First-principles data

We ran PBEsol + Landauer transport on O solute at an interstitial site of the Σ27 (1 $\bar{4}$ 1)/($\bar{1}$1 $\bar{4}$ 5) asymmetric boundary in fcc Rh, 35.4° (number 2 of 146 candidate sites, most stable first, ranked by a machine-learned force field, solute areal density 1.09 nm⁻²) (remark: the same calculation in r2SCAN missed its lab check on pure metals' clean boundaries) and found that its segregation-induced change in GB specific resistance is 0.020 fΩ m², its ASR (area-specific resistance) is 0.476 fΩ m², its mean reflection coefficient for electrons arriving from the (1 $\bar{4}$ 1) grain is 52.9 %, its mean reflection coefficient for electrons arriving from the ($\bar{1}$1 $\bar{4}$ 5) grain is 52.5 % and its Landauer conductance per unit area is 1.106 ×10¹⁵ S/m².
When fcc Cu bicrystal with an asymmetric 52.2° Σ75 boundary (3 $\bar{4}$ 0)∥(2 $\bar{1}$1 10) and interstitial C at the boundary (number 3 of 70 candidate sites, most stable first, ranked by a machine-learned force field, solute areal density 1.04 nm⁻²) is calculated with LAK + Landauer transport (remark: the same calculation in r2SCAN missed its lab check on pure metals' clean boundaries; may depend on the cell's size; may not be converged), the segregation-induced change in GB specific resistance is 0.081 fΩ m², the ASR (area-specific resistance) is 0.282 fΩ m², the average electron reflection coefficient is 24.8 % and the Landauer conductance per unit area is 0.8773 ×10¹⁵ S/m².
When the Σ5 (210) symmetric tilt grain boundary about the [001] axis in L12 Al$_3$Sc, with Cu substituting for Al (0.89 solute atoms/nm²) is calculated with LAK + Landauer transport (remark: the same calculation in r2SCAN missed its lab check on pure metals' clean boundaries; may not be converged), the segregation-induced change in GB specific resistance is 0.29 fΩ m², the ASR (area-specific resistance) is 1.85 fΩ m², the average electron reflection coefficient is 51.6 % and the Landauer conductance per unit area is 0.2782 ×10¹⁵ S/m².
We ran r²SCAN + Landauer transport on interstitial oxygen impurity at the Σ17 asymmetric grain boundary (1 $\bar{5}$ 5)/($\bar{7}$ $\bar{1}$ 1) in body-centred cubic molybdenum, misorientation angle 61.9° (number 2 of 60 candidate sites, most stable first, ranked by a machine-learned force field, solute areal density 0.71 nm⁻²) (remark: this method missed its lab check on pure metals' clean boundaries) and found that its segregation-induced change in GB specific resistance is 0.052 fΩ m², its ASR (area-specific resistance) is 1.00 fΩ m², its mean reflection coefficient for electrons arriving from the (1 $\bar{5}$ 5) grain is 53.4 %, its mean reflection coefficient for electrons arriving from the ($\bar{7}$ $\bar{1}$ 1) grain is 56.0 % and its Landauer conductance per unit area is 0.5447 ×10¹⁵ S/m².
We ran PBEsol + Landauer transport on Cu at the grain boundary of a Σ3 (112)[1$\bar{1}$0] symmetric tilt bicrystal of fcc Ir (substitutional at Ir site, 1.38 solute atoms/nm²) (remark: the same calculation in r2SCAN missed its lab check on pure metals' clean boundaries; may not be converged) and found that its segregation-induced change in GB specific resistance is 0.084 fΩ m², its ASR (area-specific resistance) is 0.646 fΩ m², its average electron reflection coefficient is 56.5 % and its Landauer conductance per unit area is 0.8746 ×10¹⁵ S/m².
We ran PBEsol + Landauer transport on S substituting for Al at the Σ3 (112)[1$\bar{1}$0] symmetric tilt grain boundary in CsCl-type NiAl (4.98 solute atoms/nm²) (remark: the same calculation in r2SCAN missed its lab check on pure metals' clean boundaries; the solute changed the boundary's structure; may not be converged) and found that its segregation-induced change in GB specific resistance is 0.698 fΩ m², its ASR (area-specific resistance) is 0.979 fΩ m², its average electron reflection coefficient is 50.7 % and its Landauer conductance per unit area is 0.5179 ×10¹⁵ S/m².
We ran LAK + Landauer transport on Ti solute at the Al Σ5(310)[001] STGB (fcc) (substitutional at Al site, 3.96 solute atoms/nm²) (remark: the same calculation in r2SCAN missed its lab check on pure metals' clean boundaries; the solute hardly binds there; the solute's site lies off the boundary plane; the solute changed the boundary's structure; may not be converged) and found that its segregation-induced change in GB specific resistance is 0.498 fΩ m², its ASR (area-specific resistance) is 0.848 fΩ m², its average electron reflection coefficient is 54.5 % and its Landauer conductance per unit area is 0.6421 ×10¹⁵ S/m².
We ran PBEsol + Landauer transport on Cl at the (10-11)[1-210] symmetric tilt grain boundary in hcp Ru (substituting for Ru, 2.53 solute atoms per nm²) (remark: the same calculation in r2SCAN missed its lab check on pure metals' clean boundaries; may not be converged) and found that its segregation-induced change in GB specific resistance is 0.279 fΩ m², its ASR (area-specific resistance) is 0.562 fΩ m², its average electron reflection coefficient is 47.6 % and its Landauer conductance per unit area is 0.8466 ×10¹⁵ S/m².
When interstitial C at the Σ7 (321)[-111] symmetric tilt grain boundary in CsCl-type RuAl (1.0 solute atoms/nm²) is calculated with PBEsol + Landauer transport (remark: the same calculation in r2SCAN missed its lab check on pure metals' clean boundaries; may not be converged), the segregation-induced change in GB specific resistance is -0.060 fΩ m², the ASR (area-specific resistance) is 1.00 fΩ m², the average electron reflection coefficient is 57.9 % and the Landauer conductance per unit area is 0.5759 ×10¹⁵ S/m².
We ran LAK + Landauer transport on P substituting for Ti at the (131) twin boundary in C54 TiSi$_2$ (2.74 solute atoms per nm², axes named a < b < c) (remark: the same calculation in r2SCAN missed its lab check on pure metals' clean boundaries; may not be converged) and found that its segregation-induced change in GB specific resistance is -0.16 fΩ m², its ASR (area-specific resistance) is 1.75 fΩ m², its average electron reflection coefficient is 52.3 % and its Landauer conductance per unit area is 0.2994 ×10¹⁵ S/m².
We ran r²SCAN + Landauer transport on Cl substituting for Si at the Σ3 (112)[1-10] symmetric tilt grain boundary in fluorite CoSi2 (2.89 solute atoms/nm²) (remark: this method missed its lab check on pure metals' clean boundaries; the solute changed the boundary's structure; may not be converged) and found that its segregation-induced change in GB specific resistance is 0.060 fΩ m², its ASR (area-specific resistance) is 1.77 fΩ m², its average electron reflection coefficient is 58.9 % and its Landauer conductance per unit area is 0.3335 ×10¹⁵ S/m².
We ran r²SCAN + Landauer transport on the (101)[010] symmetric tilt boundary of a θ-CuAl$_2$ bicrystal with carbon in interstitial boundary sites (1.08 solute atoms/nm²) (remark: this method missed its lab check on pure metals' clean boundaries; a lower structure of the clean boundary exists) and found that its segregation-induced change in GB specific resistance is 0.049 fΩ m², its ASR (area-specific resistance) is 0.719 fΩ m², its average electron reflection coefficient is 41.2 % and its Landauer conductance per unit area is 0.5739 ×10¹⁵ S/m².
When Si substituting for Ni at the (110) twin boundary in MnP-type NiSi (1.47 solute atoms per nm²) is calculated with r²SCAN + Landauer transport (remark: this method missed its lab check on pure metals' clean boundaries; may not be converged), the segregation-induced change in GB specific resistance is 0.040 fΩ m², the ASR (area-specific resistance) is 1.21 fΩ m², the average electron reflection coefficient is 42.3 % and the Landauer conductance per unit area is 0.3490 ×10¹⁵ S/m².